According to LDA (VWN), LuHBrI [P3m1] (remark: doubtful: it includes the strain energy of another functional's geometry) has an energy relative to the P-3m1 order with 10% unlike pairs of 0.061 meV/atom.
At the r2SCAN-L level, ZrNbCAs [P3m1] (remark: doubtful: it includes the strain energy of another functional's geometry) shows an energy relative to the P-3m1 order with 10% unlike pairs of 9.915 meV/atom.